With PBEsol, we obtain for the band of the Hf-O stretch of OH bonded to Hf (one mode per cell) at the reacting site before the step Hf-O-H* + Ti(OMe)4 → Hf-O-Ti(OMe)3* + MeOH (earlier: HfCl4 binds at O-H and loses Cl as HCl, then H2O replaces the grafted group's Cl with OH, releasing HCl (three times)) on (101) surface of α-cristobalite SiO$_2$ with 4.9 Q³ silanols/nm² (supercell cross-section 1.6 nm²) (remark: such values missed their lab check in r2SCAN+rVV10; less sure, as it couples to atoms that were held) a harmonic wavenumber of 700 cm-1.
With r²SCAN ΔSCF on r²SCAN+rVV10 geometries, we obtain for a surface Hf atom (bonded to 7 O; 1.8 Å below the adsorbate-free surface's top heavy atom) beside intact adsorbed NbCl5 on hydroxylated monoclinic HfO2(-111), with 2.3 terminal OH and 2.3 bridging OH per nm² (coverage 0.76 per nm²) (remark: its lab check passed, but had no case like this; its calibration, in a metal, may not carry over; a bond of the surface opens; less sure for a transition metal in a compound) a core-level Hf 4f7/2 binding energy (from the vacuum level of the adsorbate-free surface, calibrated to one measured line) of 21.49 eV.